Q: What does PBEsol give for AlIn2Ga3P6 (space group Cm)?
A: The avg. distance from In to its 4 NNs is 2.503 Å and the avg. distance from Al to its 4 NNs is 2.392 Å.

Q: What does PBE give for AgCuO2(010) surface (space group C2/m) (8.5 Å thick layer)?
A: The N(E) within ~0.2 eV of EF is 0.659 states/eV per atom.

Task: estimate the PBEsol result for the neutral H interstitial (H_i) in Hf3C2N (space group Immm) (30-atom host supercell).
Answer: N(E) within ~0.4 eV of EF 0.196 states/eV per atom

Q: What does SevenNet-0 (machine-learned potential) give for a neutral Se interstitial in CuCrHfSe4 (space group P2/m) (28-atom cell, from the pure elements)?
A: The formation energy is 1.68 eV.

Q: What does PBE give for Ni2MnIn (space group Fm-3m)?
A: The calculated electronic band gap is 0.00 eV.

Q: What does PBE give for InGaS3(10-10) surface (space group R32) (5.6 Å thick layer)?
A: The surface energy is 0.03 J/m2.

Q: What does PBE give for a Zn-for-Hg substitution (Zn_Hg) (site 4 of 4) in CdHg4Se4Te (space group Imm2) (1/12 substitution)?
A: The length of lattice vector a is 4.454 Å, the b lattice parameter is 4.459 Å, the c lattice constant is 31.36 Å, the average distance from the dopant site to its 4 nearest neighbors is 2.517 Å and the relative variation of the volume per atom is -1.731 %.

Task: estimate the LDA result for In9Al2GaN12 (space group P31m) (remark: doubtful: the gap is so narrow that the bands may be inverted).
Answer: hole effective mass (harmonic mean over directions) 0.123 m_0